Computed values

We ran r²SCAN on near-interfacial V_O defect containing 2 added F atoms, a-HfO2 on a-InGaZn4O7 (0.9 Å from interface 2 on the amorphous InGaZn4O7 side) (remark: one site in one model; not checked against measurements) and found that its E_B (positive = exothermic binding) from 2 atomic F, same charge 0 on both sides of the reaction is 9.81 eV, its total energy gain from adding 2 free F atoms, with the Fermi level in the middle of the gap of amorphous InGaZn4O7 is 9.59 eV and its binding energy of 2 F relative to free atoms (positive = bound), with the Fermi level at the conduction band minimum of amorphous InGaZn4O7 is 9.81 eV.
When a Se vacancy with added 2 F near the interface of amorphous HfO2 on monolayer WSe2 (1.6 Å into the monolayer WSe2 from interface 1) is calculated with HSE06+D3(BJ) (remark: one site in one model; not checked against measurements), the E_B (positive = exothermic binding) from 2 atomic F, same charge 0 on both sides of the reaction is 9.33 eV, the E_B (positive = exothermic binding) from 2 atomic F, same charge -1 on both sides of the reaction is 9.47 eV, the E_B (positive = exothermic binding) from 2 atomic F, same charge -2 on both sides of the reaction is 9.54 eV, the binding energy (positive if bound) relative to 2 free F atoms (Fermi level at the VBM of monolayer WSe2) is 9.33 eV, the binding energy (positive if bound) relative to 2 free F atoms (Fermi level at mid-gap of monolayer WSe2) is 9.33 eV and the binding energy (positive if bound) relative to 2 free F atoms (Fermi level at the CBM of monolayer WSe2) is 9.54 eV.
We ran HISS on an N vacancy with added 2 F near the interface of Al2O3 on GaN(0001) (1.5 Å into the GaN from interface 1, the Ga face, (0001), of GaN against Al2O3) (remark: one site in one model; not checked against measurements) and found that its binding energy (positive if bound) relative to 2 free F atoms (Fermi level at the CBM of GaN) is 8.29 eV.
When an O vacancy with added 2 F near the interface of amorphous Al2O3 on amorphous In3GaZn2O8 (2.6 Å into the amorphous In3GaZn2O8 from interface 1) is calculated with HISS (remark: one site in one model; not checked against measurements), the E_B (positive = exothermic binding) from 2 atomic F, same charge 0 on both sides of the reaction is 9.32 eV and the binding energy of 2 F relative to free atoms (positive = bound), with the Fermi level at the conduction band minimum of amorphous In3GaZn2O8 is 9.32 eV.